r²SCAN + Landauer transport gives the extrinsic stacking fault on (1 1 1) with displacement vector 1/6[1 1 -2] on each of two planes in fcc Cu (remark: this method missed its lab check) a resistance–area product (RA) of 0.0333 fΩ m², a mean probability of electron backscattering at the interface of 3.59 % and a Landauer conductance per unit area of 1.077 ×10¹⁵ S/m².
LAK + Landauer transport gives the Σ3 (110)/(114)[1-10] asymmetric tilt grain boundary in fcc Al (remark: the same calculation in r2SCAN missed its lab check) a resistance–area product (RA) of 0.255 fΩ m², a 1 − T̄ for electrons incident from the (110) grain (T̄ = mean transmission probability) of 23.9 %, a 1 − T̄ for electrons incident from the (114) grain (T̄ = mean transmission probability) of 28.1 % and a Landauer conductance per unit area of 1.018 ×10¹⁵ S/m².